Calculated properties

- α-cristobalite SiO2(101) with 4.9 single silanols per nm², band of the O-H stretch of weakly hydrogen-bonded OH bonded to Si (the higher in wavenumber of 2 such; 2 modes per cell) at the reacting site before the step Hf-O-H* + ZrCl4 → Hf-O-ZrCl3* + HCl (earlier: HfCl4 binds at O-H and loses Cl as HCl, then H2O replaces the grafted group's Cl with OH, releasing HCl (three times)), 1.6 nm² cell: r²SCAN+rVV10 (remark: not checked against measurements) per-cell infrared absorption intensity for light polarized normal to the surface 17 km/mol